First-principles data

The (010) surface plane of Mg2GeSiO6 (space group P2_1/c, No. 14) (10.1 Å thin film) was studied in r2SCAN+rVV10, where its ionisation energy equals 6.64 eV.
Within PBEsol, a Fe-on-In substitution in hexagonal InGaO3 (substitution level 1/6) is found to have a net μ_spin per cell of 4.997 μ_B and a maximum atom-resolved spin moment of 4.042 μ_B.
Within r2SCAN, a neutral vacancy on the Si sublattice in Hf4C2SiGe (space group P-6m2, No. 187) (32-site supercell) is found to have a density of states N(E) averaged over approximately E_F ± 0.4 eV of 0.367 states/eV per atom.
The (11-20) surface plane of WC-type HfS (8.4 Å thin film) was studied in HSE06, where its work function φ equals 3.57 eV.
Within LDA, a Cr-on-Pt substitution in CuAu-I-type PtMn (substitution level 1/16) is found to have a density of states N(E) averaged over approximately E_F ± 0.4 eV of 0.822 states/eV per atom, a spin polarisation in the vicinity of the Fermi level of 5.78 %, a net μ_spin per cell of 3.203 μ_B and a maximum atom-resolved spin moment of 3.183 μ_B.
Within HSE06, Pb substituting for As (site 4 of 4) in Zr7As4 (space group P-1) (1 in 16) is found to have a density of states N(E) averaged over approximately E_F ± 0.4 eV of 0.499 states/eV per atom.
Within LDA, Pd3PtSn8 (space group Pm-3m, No. 221) (remark: doubtful: it includes the strain energy of another functional's geometry) is found to have an E_mix (ref. PtSn2 and PdSn2, both Fm-3m) of 2.909 meV per atom.
Within r2SCAN, a neutral vacancy on the Ge sublattice (site 2 of 4) in SnGe7 (space group P-4m2, No. 115) (32-atom host supercell, Ge-rich regime) is found to have a ΔE_f of 2.01 eV.
Within HSE06+D3, a two-dimensional (2D) nanosheet of HgPtCl6 (space group C2/m, No. 12) (layer count 3) is found to have an ionisation energy of 7.66 eV.
AsNO (space group Cc, No. 9) was studied in MACE-MPA-0 (machine-learned potential), where its G_VRH equals 18.66 GPa, its VRH Young's modulus equals 45.28 GPa, its isotropic Poisson ratio (VRH) equals 0.213, its v_L (polycrystal) equals 3.770 km/s, its v_t (polycrystal) equals 2.276 km/s and its Debye temperature (elastic) equals 296.5 K.
Within r2SCAN, an Ir-on-Bi substitution in Bi2Ge3O9 (space group P6_3/m, No. 176) (substitution level 1/4) is found to have a substitution energy E_sub of 4.74 eV.
KRuO3 (space group R-3m, No. 166) was studied in PBEsol, where its average volume per atom equals 14.1 Å³ per atom.
Sc4InBiN2 (space group P-6m2, No. 187) was studied in r2SCAN+SOC (remark: doubtful: it includes the strain energy of another functional's geometry), where its formation energy from the elements equals -1.32 eV atom⁻¹.
A (101) surface slab of Ti3Ir2Pt (~11 Å thick ({301} of the parent tetragonal lattice), outermost Ir replaced by Ni) was studied in vdW-DF2, where its work function φ equals 4.65 eV.
The (110) surface plane of Fe2CoNi (space group Pmmm, No. 47) (8.1 Å thin film) was studied in r2SCAN, where its density of states N(E) averaged over approximately E_F ± 0.2 eV equals 0.951 states/eV per atom, its spin polarisation in the vicinity of the Fermi level equals -71.50 % and its maximum atom-resolved spin moment equals 2.992 μ_B.
Within r2SCAN, the (100) surface plane of V8N (space group P4_2/mnm, No. 136) (4.3 Å thin film) is found to have a mean distance to the closest neighbouring atom of 2.152 Å, a height difference between the highest and lowest nuclei in the film of 2.786 Å and a shortest nearest-neighbor distance of 1.943 Å.
Mo3W3Al8 (space group Amm2, No. 38) was studied in MS-PBEl (remark: doubtful: it includes the strain energy of another functional's geometry), where its E_mix (ref. W3Al4 and Mo3Al4, both I4/mmm) equals -0.930 meV per atom.
The (010) surface plane of RbCl2F (space group Cm, No. 8) (4.6 Å thin film) was studied in HISS, where its ionisation energy equals 8.29 eV.
Li substituting for Sb (site 2 of 3) in SbTe (space group P-3m1) (1 in 24) was studied in rVV10, where its substitution energy E_sub equals -1.02 eV.
Within r2SCAN+SOC, the (10-11) surface of Pd2AuBi4 (space group R-3m) (3.9 Å film) is found to have a density of states N(E) averaged over approximately E_F ± 0.2 eV of 0.270 states/eV per atom.
The (010) surface plane of Ga2Al2PSb3 (space group Cm, No. 8) (10.5 Å thin film) was studied in HSE06, where its mean distance to the closest neighbouring atom equals 2.501 Å, its height difference between the highest and lowest nuclei in the film equals 9.207 Å and its shortest nearest-neighbor distance equals 2.326 Å.
PtIn5 (space group P2_1/m, No. 11) was studied in r2SCAN, where its average volume per atom equals 23.5 Å³ per atom.
Within r2SCAN, Ag14MnAu (space group P-1, No. 2) is found to have an average volume per atom of 17.2 Å³ per atom.
A neutral vacancy on the Sb sublattice in Cs2SnSb2 (space group C2/c, No. 15) (30-site supercell) was studied in HSE06, where its calculated widest gap in the density of states around E_F equals 0.611 eV, its calculated gap between the highest occupied and lowest unoccupied levels equals 0.611 eV, its net μ_spin per cell equals 1 μ_B and its maximum atom-resolved spin moment equals 0.157 μ_B.
Within HLE17, a Sn-on-P substitution in RbPS3 (space group Immm, No. 71) (substitution level 1/8) (remark: doubtful) is found to have a net μ_spin per cell of 1.002 μ_B.
An O-on-C substitution (5-fold site) in alpha-Mg2C3 (8.33% O-doped) was studied in HSE06, where its a-axis lattice constant equals 5.384 Å, its unit cell dimension b equals 6.397 Å, its unit-cell parameter c equals 3.676 Å, its average nearest-neighbor distance at the doped site equals 1.955 Å and its lattice volume change on a per-atom basis equals 1.066 %.
A neutral vacancy on the O sublattice (next to 4 Mg and 2 Ni) in Mg6CrNiO8 (space group P4/mmm, No. 123) (32-site supercell) was studied in HSE06, where its net μ_spin per cell equals 10.07 μ_B and its maximum atom-resolved spin moment equals 3.059 μ_B.
Within HLE16, the (11-20) surface plane of Pb4GeTe5 (space group R-3m, No. 166) (4.5 Å thin film) is found to have an ionisation energy of 5.83 eV.
Within LDA, a Zr-on-Bi substitution (site 1 of 2) in rhombohedral BaBiO3 (substitution level 1/8) (remark: doubtful: it includes the strain energy of another functional's geometry) is found to have a substitution energy E_sub of -7.95 eV.
A Pb-on-Ru substitution in Ba2LaRuO6 (space group R-3, No. 148) (substitution level 1/4) was studied in HSE06 (remark: not the ground state), where its calculated widest gap in the density of states around E_F equals 2.103 eV, its calculated gap between the highest occupied and lowest unoccupied levels equals 0.000 eV, its net μ_spin per cell equals 8 μ_B and its maximum atom-resolved spin moment equals 2.108 μ_B.
Within r2SCAN+rVV10, the (100) surface plane of rutile VO2 (space group P4_2/mnm, No. 136) (11.3 Å thin film) is found to have a work function φ of 5.98 eV. Measurements on VO2 (P21/c) find a work function of 4.81 eV.
Within r2SCAN, Li4V4Os4SnPb3 (space group P-43m, No. 215) is found to have a reciprocal of the direction-averaged inverse hole effective mass of 0.545 m_0 and an E_mix (ref. LiVOsSn and LiVOsPb, both F-43m) of -0.511 meV per atom.